PBE gives Pb6S3SeTe2 (P2/m, no. 10) a unit-cell parameter a of 7.642 angstrom, a unit-cell parameter b of 4.411 angstrom, a c of 10.81 angstrom, a crystal density of 7.628 g cm⁻³, an average nearest-neighbor distance of 3.074 angstrom and a β angle of the conventional unit cell of 90.02 deg.

PBEsol gives As at the Si position (As_Si) (next to 4 Si) in Si3C (P-4m2, no. 115) (under +1.2% of biaxial strain in the (001) plane, 1 in 24) a unit-cell parameter a of 3.454 angstrom, a c of 4.953 angstrom, a mean dopant–neighbour distance over the 4 closest atoms of 2.338 angstrom and a relative variation of the volume per atom of -0.179 %.

r2SCAN gives Fe at the Sn position (Fe_Sn) in BaAg2SnS4 (I222, no. 23) (1 in 4) a unit-cell parameter a of 6.798 angstrom, a unit-cell parameter b of 7.158 angstrom, a c of 8.099 angstrom, a mean dopant–neighbour distance over the 4 closest atoms of 2.288 angstrom and a relative variation of the volume per atom of -2.933 %.

PBE gives substitutional Mg (Mg_Ag) in face-centered cubic elemental silver (1 in 27) a unit-cell parameter a of 4.150 angstrom, a mean dopant–neighbour distance over the 12 closest atoms of 2.925 angstrom and a relative variation of the volume per atom of -0.009 %.

PBE gives vanadium at the Re position in Ti2ReRu (Fm-3m, no. 225) (1 in 8) a unit-cell parameter a of 6.203 angstrom, a mean dopant–neighbour distance over the 8 closest atoms of 2.720 angstrom and a relative variation of the volume per atom of 0.190 %.

PBEsol predicts that GaAl2N3 (P3m1, no. 156) has a unit-cell parameter a of 3.136 angstrom and a c of 15.17 angstrom.

PBEsol predicts that In at the Sn position (In_Sn) (site 2 of 3) in ordered GeSn1.5Si0.5N4 (Pm, no. 6) (1 in 6) has a unit-cell parameter a of 8.386 angstrom, a unit-cell parameter b of 3.202 angstrom, a c of 8.347 angstrom, a mean dopant–neighbour distance over the 4 closest atoms of 2.086 angstrom and a relative variation of the volume per atom of 1.026 %.

PBE+D3(BJ) gives ordered InSe0.5S0.5 (R3m, no. 160) a unit-cell parameter a of 3.956 angstrom and a c of 24.66 angstrom.